Simulation summary

r2SCAN+rVV10 predicts that a pseudomorphic Co overlayer on Au(111) (remark: this method missed its lab check on wetting; the reference is hcp Co, though this method puts fcc lower) has a formation energy per atom of monolayer 1 relative to the unstrained bulk metal (negative = wetting) of 1.07 eV, an energy cost per atom of growing monolayer 2 from strain-free bulk metal of 0.18 eV, an energy cost per atom of growing monolayer 3 from strain-free bulk metal of 0.41 eV and a change in surface energy on adding the first monolayer, relative to the bulk metal of 2.35 J m⁻².

DD-r2SCAN predicts that the point defect Se$_\text{N}$ in beta-Si$_{3}$N$_{4}$ (on the N site with 3 Si neighbours at a mean 1.74 Å, net spin 1 μB at charge -2 and 0 μB at charge -3) (remark: it has rearranged away from the named sites; one charge is never the lowest (negative U)) has a ΔQ (-2/-3) of 7.10 amu^½ Å and a maximum ionic displacement between the -2 and -3 charge states of 0.61 Å.

ωB97X-D3(BJ) gives the vapor-phase oxidative addition reaction between Ir(acac)(CO) and HI yielding IrH(acac)I(CO) (acac: acetylacetonate) a q$_{Hirshfeld}$(Ir) in the product of 0.23 e.

RPBE on rescaled r2SCAN geometries predicts that interstitial B in TiAl3 [I4/mmm] (another low site, B next to 4 Al and 2 Ti, 1.91 Å from the nearest ideal Ti site) (remark: not checked against measurements) has a ZPE-uncorrected site energy measured from the r2SCAN-preferred boron site (coordination of 5 Al and 1 Ti) of -0.10 eV.

LAK on r2SCAN geometries gives an O atom (bonded to 3 In and 1 Ga; 2.68 Å from the defect) at interstitial H (charge +1; as a hydroxyl; nearest metals In at 2.5 Å, In at 2.6 Å, In at 2.7 Å, In at 2.9 Å and In at 3.1 Å) in amorphous multicomponent oxide with In, Ga and Zn cations in a mole ratio of 10:1:1 (remark: such values missed their lab check; a learned potential made the glass; includes a lasting rearrangement of the glass) a ¹⁷O quadrupole coupling C_Q (eQV_zz/h) of -2.03 MHz.

HSE06 on r2SCAN geometries predicts that an O atom (neighbours Ga at 1.79 Å (which has 4 O), Ga at 1.83 Å (3 O), Zn at 2.46 Å (5 O); 3.4 Å from the defect) at an O vacancy (charge +1; the missing O was bonded to 2 Ga and 1 Zn; nearest metals Ga at 1.8 Å, Ga at 1.9 Å, Zn at 2.7 Å, Ga at 3.5 Å and Zn at 3.6 Å) in amorphous multicomponent oxide with In, Ga and Zn cations in a mole ratio of 1:3:2 (remark: not checked against measurements; a learned potential made the glass; this form is never the stable one in HSE06) has an A$_{iso}$(¹⁷O) of -17.6 MHz, a ¹⁷O hyperfine tensor eigenvalue closest to zero of -5.5 MHz, an intermediate-magnitude principal value of the ¹⁷O hyperfine tensor of -5.9 MHz and a largest-magnitude ¹⁷O A-tensor principal component of -41.5 MHz.

rev-vdW-DF2 with spin-orbit coupling predicts that the AbC/AcB structure of antiparallel (AP) bilayer SnSe$_{2}$ (under a vertical pressure of 1 GPa, sites lettered from the bottom, anions in capitals) (remark: not checked against measurements) has an atom-averaged electrostatic potential of the upper layer minus that of the lower layer of 45.7 mV.

hybrid DFT (HSE06) gives the point defect As$_\text{N}$ in ScAl$_{7}$N$_{8}$ [Cm, No. 8] (an ordered alloy, on the 2a site with 4 Al neighbours at a mean 1.94 Å) an As–N nearest-neighbour bond length for charge +6 of 1.84 Å, a magnitude of the As displacement from its lattice site for defect charge +6 of 1.46 Å, an As–Al nearest-neighbour bond length for charge +2 of 2.35 Å, a magnitude of the As displacement from its lattice site for defect charge +2 of 0.16 Å, an As–Al nearest-neighbour bond length for charge +1 of 2.31 Å and a magnitude of the As displacement from its lattice site for defect charge +1 of 0.09 Å.

HSE06 on r2SCAN+rVV10 geometries gives wurtzite ZnO with 66.7% Mg on the cation sublattice ((0001) film at 0% biaxial strain, one quasi-random Mg32Zn16O48 cell, lowest unconstrained path found for polarization reversal in 48 formula units) a computed bandgap (at the transition state) of 4.10 eV.

r2SCAN+rVV10 predicts that antipolar Pbca HfO$_{2}$ co-doped with 12.5% La and 6.25% Ti on the cation sublattice and charge-compensated by 3.12% vacancies on the O sublattice (stress-free, one quasi-random Hf26La4Ti2O62 cell) (remark: not checked against measurements; the polar phase is strongly distorted) has a relative energy (polar Pca2_1 phase = 0) of -11.5 meV per formula unit.

hybrid DFT (HSE06) gives Sb_S defect in a free-standing 1T-SnS$_{2}$ monolayer (remark: a lower bound, as the guest's own compounds aren't counted; not checked against measurements) a neutral defect formation energy under Sn-rich conditions, with μ_Sb referenced to solid Sb of 1.70 eV and a neutral defect formation energy under S-rich conditions, with μ_Sb referenced to solid Sb of 2.38 eV.

rev-vdW-DF2 gives O_ads on free-standing monolayer penta-PdSe$_{2}$ (remark: such values missed their lab check) an acceptor ionization energy (0/1−) of 1.81 eV, a (0/1−) charge transition level below the CBM of -0.42 eV and an ε(0/-1) − E$_{vac}$ of -3.78 eV.